Simulation summary

Q: What does r²SCAN give for diamond-cubic germanium?
A: The magnetic moment per atom is 0.00 μB per atom.

Q: What does r2SCAN+rVV10 give for orthorhombic S$_2$Se$_2$SnSr$_2$ [Ama2]?
A: The magnetic moment per atom is 0.00 μB per atom.

Task: estimate the r2SCAN+rVV10 result for monoclinic Ag$_2$CdS$_3$SeSn [Pc].
Answer: magnetic moment per atom 0.00 μB per atom

Q: What does r²SCAN give for cubic CaCu$_7$O$_{12}$ (calcium copper oxide) [Im$\bar{3}$]?
A: The magnetic moment per atom is 0.00 μB per atom.

Task: estimate the r²SCAN result for MnNi6As [P4/mmm].
Answer: magnetic moment per atom 0.87 μB per atom

Q: What does r2SCAN+rVV10 give for tetragonal Nd$_5$AlSe$_4$ (neodymium aluminum selenide) [I4/m] (remark: 4f moments left out)?
A: The magnetic moment per atom is 0.00 μB per atom.

Q: What does optB86b-vdW give for FeOCl-type titanium nitride bromide?
A: The magnetic moment per atom is 0.00 μB per atom.

Task: estimate the r²SCAN result for orthorhombic Ge$_2$MgO$_5$ [Cmcm].
Answer: magnetic moment per atom 0.00 μB per atom

Task: estimate the r²SCAN result for Lu3AlN2 [P63/mmc].
Answer: magnetic moment per atom 0.00 μB per atom

Task: estimate the r2SCAN+U result for rhombohedral Mg$_3$Ni$_3$MnO$_8$ (magnesium nickel manganese oxide) [R$\bar{3}$m].
Answer: magnetic moment per atom 0.20 μB per atom

Task: estimate the r²SCAN result for orthorhombic Yb-Sn compound Yb$_3$Sn$_5$ [Cmcm].
Answer: magnetic moment per atom 0.00 μB per atom

Q: What does r2SCAN+rVV10 give for monoclinic CdCu$_2$S$_3$SeSn [Cm]?
A: The magnetic moment per atom is 0.00 μB per atom.